crystal & case & functional & result \\
\hline
the transition state of the gas-phase protolysis Al(CH3)(NH2)Cl + NH3 → Al(NH2)2Cl + CH4 & singlet path & ωB97X-D3(BJ) & Al-C distance (breaking bond) 2.14 Å; Al-C Mayer bond order (breaking bond) 0.63; H-N distance (breaking bond) 1.35 Å; H-N Mayer bond order (breaking bond) 0.38; Al-N distance (forming bond) 1.90 Å; Al-N Mayer bond order (forming bond) 0.75 \\
product complex of the gas-phase ligand exchange Ir(CH2CHCHCH2)Cp + Al(CH3)3 → Ir(CH2CHCHCH2)(CH3) + Al(CH3)2Cp & 2S+1 = 1 & ωB97X-D3(BJ) & Al-C distance (bond that the reaction forms) 2.19 Å; Al-C Mayer bond order (bond that the reaction forms) 0.72 \\
transition state for the gas-phase ligand-exchange reaction Al(CH$_{3}$)$_{2}$Cl + TiCl$_{4}$ → Al(CH$_{3}$)Cl$_{2}$ + Ti(CH$_{3}$)Cl$_{3}$ & singlet-state reaction & ωB97X-D3(BJ) & Al-C distance (breaking bond) 2.71 Å; Al-C Mayer bond order (breaking bond) 0.18; Ti-Cl distance (breaking bond) 3.22 Å; Ti-Cl Mayer bond order (breaking bond) 0.12; Al-Cl distance (forming bond) 2.11 Å; Al-Cl Mayer bond order (forming bond) 1.10 \\
the reactant complex of the gas-phase ligand exchange Ti(N(CH3)2)3Cp + AlCl3 → Ti(N(CH3)2)3Cl + AlCpCl2 & singlet & ωB97X-D3(BJ) & Al-C distance (bond that the reaction forms) 3.95 Å; Al-C Mayer bond order (bond that the reaction forms) 0.00 \\
protonolysis reaction Al(C$_{2}$H$_{5}$)(CH$_{3}$O)$_{2}$(g) + CH$_{3}$OH(g) → Al(CH$_{3}$O)$_{3}$(g) + C$_{2}$H$_{6}$(g) & - & ωB97X-D3(BJ) & Al-C distance (reacting bond in the first reactant) 1.94 Å; Al-C Mayer bond order (reacting bond in the first reactant) 1.07; Hirshfeld charge on the Al in the first reactant 0.65 e; H-O distance (reacting bond in the second reactant) 0.96 Å; H-O Mayer bond order (reacting bond in the second reactant) 0.98 \\
encounter complex for gas-phase conversion of SiHCl(CH$_{3}$)$_{2}$ and AlH$_{3}$ into SiH$_{2}$ClCH$_{3}$ and AlH$_{2}$(CH$_{3}$) by ligand exchange & 2S+1 = 1 & ωB97X-D3(BJ) & Al-C distance (bond that the reaction forms) 3.67 Å; Al-C Mayer bond order (bond that the reaction forms) 0.00 \\
encounter complex for gas-phase conversion of Al(CH$_{3}$)$_{2}$Cl and SiH(CH$_{3}$)$_{3}$ into AlH(CH$_{3}$)Cl and Si(CH$_{3}$)$_{4}$ by ligand exchange & 2S+1 = 1 & ωB97X-D3(BJ) & Al-C distance (bond that the reaction breaks) 1.95 Å; Al-C Mayer bond order (bond that the reaction breaks) 1.09; Si-H distance (bond that the reaction breaks) 1.52 Å; Si-H Mayer bond order (bond that the reaction breaks) 0.70; Al-H distance (bond that the reaction forms) 1.89 Å; Al-H Mayer bond order (bond that the reaction forms) 0.22 \\
transition state of the gas-phase ligand exchange Rh(EtCp)(cod) + AlCl3 → Rh(cod)Cl + Al(EtCp)Cl2 & singlet path, step 1 of 2; cod: 1,5-cyclooctadiene & ωB97X-D3(BJ) & Al-C distance (bond that the reaction forms) 2.05 Å; Al-C Mayer bond order (bond that the reaction forms) 0.71 \\